Crystal & Symmetry & System & Theory & Remark & Result \\
\hline
SiO$_2$ on InGaZnO$_4$ (both amorphous, model 2) & - & O atom (bonded to 2 Si at 1.54 to 1.66 Å with an angle of 160°; 2.4 Å from the defect's centre; 2.8 Å into the amorphous SiO2 from the interface) at an O vacancy (charge +2; 0.4 Å into the amorphous SiO2 from the interface) in a stack & r²SCAN ΔSCF on HSE06 geometries & atoms' shifts narrowly missed their lab check; one small model of the interface; includes a wider rearrangement of the stack; a final state kept from drawing electrons into an empty level & ΔE$_B$(O 1s) relative to the same atom in the defect-free system 1.95 eV \\
amorphous InZnO_x (In/Zn = 1/3) & - & O atom (neighbours Zn at 1.97 Å (which has 4 O), Zn at 2.00 Å (4 O), Zn at 2.05 Å (4 O), Zn at 2.16 Å (4 O); 1.97 Å from the defect) at an O vacancy (charge +2; the missing O was bonded to 2 In and 2 Zn; nearest metals Zn at 1.8 Å, Zn at 2.4 Å, In at 2.6 Å, Zn at 2.6 Å and In at 2.7 Å) & LAK ΔSCF on r²SCAN geometries & not checked against measurements; a learned potential made the glass; without the cell's charged background, about 0.2 eV higher per unit of positive charge & O 1s chemical shift in binding energy, referenced to the average of all O sites in the defect-free film 0.63 eV \\
monoclinic HfO2 & P21/c & Sn on Hf's site next to a vacancy of O, charge 0, on the O site with 3 Hf at 2.04 to 2.14 Å, atom: O with 3 Hf at 2.14 to 2.24 Å and 1 Sn at 2.38 Å, 2.4 Å from the defect & HSE06 ΔSCF on r²SCAN geometries & such values missed their lab check & O 1s XPS chemical shift vs. the equivalent site in the defect-free crystal -0.48 eV; O 1s binding energy minus its site-averaged value in the defect-free lattice -0.22 eV \\
low quartz (SiO$_2$) & - & N-Ge pair (NO–GeSi), charge -1, atom: O with 1 Si at 1.60 Å and 1 Ge at 1.79 Å, 1.8 Å from the defect & r²SCAN ΔSCF & such values missed their lab check & O 1s core-level binding energy shift from the defect-free crystal -1.79 eV; O 1s initial-state CLS vs. defect-free bulk -1.32 eV; final-state contribution to the O 1s core-level shift relative to the perfect crystal -0.47 eV \\
non-crystalline InGaZnO$_4$ & - & O atom (neighbours Zn at 1.87 Å (which has 4 O), Zn at 1.87 Å (3 O), In at 2.05 Å (5 O); 2.54 Å from the defect) at an O vacancy (charge +2; the missing O was bonded to 1 In, 1 Ga and 1 Zn; nearest metals In at 2.1 Å, Zn at 2.2 Å, Ga at 2.4 Å, Zn at 2.9 Å and Zn at 3.0 Å) & HSE06 ΔSCF on r²SCAN geometries & not checked against measurements; a learned potential made the glass; without the cell's charged background, about 0.2 eV higher per unit of positive charge & O 1s chemical shift in binding energy, referenced to the average of all O sites in the defect-free film -0.32 eV \\
amorphous InZnO_x (In/Zn = 2/1) & - & O atom (neighbours Zn at 1.97 Å (which has 4 O), In at 2.11 Å (4 O), In at 2.17 Å (6 O); 2.33 Å from the defect) at an O vacancy (charge +2; the missing O was bonded to 3 In and 1 Zn; nearest metals In at 2.1 Å, In at 2.2 Å, Zn at 2.3 Å, In at 2.7 Å and Zn at 3.2 Å) & r²SCAN ΔSCF & not checked against measurements; a learned potential made the glass; includes a lasting rearrangement of the glass; without the cell's charged background, about 0.2 eV higher per unit of positive charge & O 1s chemical shift in binding energy, referenced to the average of all O sites in the defect-free film 0.13 eV \\
amorphous multicomponent oxide with In, Ga and Zn cations in a mole ratio of 1:3:6 & - & O atom (neighbours Zn at 1.93 Å (which has 4 O), Zn at 1.97 Å (4 O), Zn at 1.98 Å (3 O), Zn at 2.01 Å (3 O); 1.94 Å from the defect) at an O vacancy holding one H (charge -1; as H on metal; the missing O was bonded to 1 Ga and 3 Zn; nearest metals Zn at 1.4 Å, Zn at 1.4 Å, Zn at 1.6 Å, Zn at 3.4 Å and Zn at 3.4 Å) & HSE06 ΔSCF on r²SCAN geometries & not checked against measurements; a learned potential made the glass; metals trap two of the electrons, and in HSE06 such forms are almost never as stable as charge +1; without the cell's charged background, about 0.2 eV higher per unit of positive charge & O 1s chemical shift in binding energy, referenced to the average of all O sites in the defect-free film -1.17 eV \\
clean Mo(110) & - & O atom (bonded to C, and to Mo of the surface) of intact adsorbed Mo(CO)6, 0.89 nm⁻² coverage & RPBE ΔSCF on r²SCAN+rVV10 geometries & not checked against measurements; partly dissociated, with a bond stretched by over 18% & O 1s binding energy plus the adsorbate-free surface's work function, minus the 1s binding energy of O bonded to C in gaseous hexacarbonylmolybdenum -4.06 eV \\